Compound  Symmetry  System  Method  Remark  ΔH_f [eV atom⁻¹]
Ba4HgPb2  R-3m  -  SevenNet-l3i5 (machine-learned potential)  -  -0.59
Ni8 W1  I4/mmm, #139  -  PBEsol  -  -0.08
Lu3 Ni2 Pd1  P4/mmm, #123  -  PBEsol  -  -0.59
CaCoPtSi2  I-4m2  -  SevenNet-0 (machine-learned potential)  -  -0.77
Bi2 P2 Sc1 Ti3  P3m1, #156  26% unlike-species pairs, P3m1 ordering  r²SCAN  doubtful: a label or description may not fit the structure that was computed  -0.94
C2 Hf1 V2  Immm, #71  -  HSE06  doubtful: it includes the strain energy of another functional's geometry  -0.81
Ba1 Cl5 I1 Li1 Sb1  P1, #1  -  PET-OMat-S (machine-learned potential)  -  -1.70
TiCo2Al5  I4/mmm  -  r²SCAN  -  -0.48
Ta2NbW2V4  C2/m  -  PET-OMAD-S (machine-learned potential)  -  0.00
Co3 Ni1 S4 Se4  C2/m, #12  -  MS-PBEl  doubtful: it includes the strain energy of another functional's geometry  -0.27
B4 C2 Co1 Ir3 La2  C222, #21  -  SevenNet-l3i5 (machine-learned potential)  -  -0.55
Cd7 S5 Se2  C2/m, #12  -  LDA  doubtful: it includes the strain energy of another functional's geometry  -0.55
Ag1 Cu1 Ta1  P4/nmm, #129  -  revTPSS  doubtful: it includes the strain energy of another functional's geometry  0.08
ordered CdS0.25Se0.75  P4/mmm, #123  -  PBEsol  -  -0.48
Bi1 O6 Sc1 Sr2  Fm-3m, #225  -  PBEsol  -  -2.45
Cd2 Mg1 Te3  C222, #21  27% unlike-species pairs, C222 ordering  r²SCAN  -  -0.63